DFT results

* intact In–O bond close to the interface between amorphous SiO2 and the amorphous InGaZnO4 beneath it (model 2), 0.4 Å into the amorphous SiO2 from interface 1, total charge 0, reaction: among the atoms of In-O + HCl, a step that breaks In-O, In-O and In-O and forms In-O, In-O, In-Cl and Zn-O: r²SCAN + transition-state theory with a kT/h prefactor (remark: one path at one site in one model; a more direct path may be much lower; an end point may not be fully relaxed; may include a change elsewhere in the stack; not checked against measurements) log10 of the forward rate per second (at 125 °C) 5.6, log10 of the forward rate per second (at 400 °C) 8.8, log10 of the reverse rate per second (at 125 °C) 5.8, log10 of the reverse rate per second (at 400 °C) 9.0
* near-interface trivalent silicon (two Si back bonds, one O back bond), HfO2/SiO2 bilayer on Si(001), 0.5 Å into the Si from interface 4, the lower (001) face of Si against SiO2, total charge 0, reaction: Si-F → bare Si + F in a nearby bond: HSE06 + transition-state theory with a kT/h prefactor (remark: one path at one site in one model; the bonds that change differ from those named; not checked against measurements) log10 of the forward rate per second (at 125 °C) -22.0, log10 of the forward rate per second (at 400 °C) -7.5, log10 of the reverse rate per second (at 125 °C) 3.3, log10 of the reverse rate per second (at 400 °C) 7.5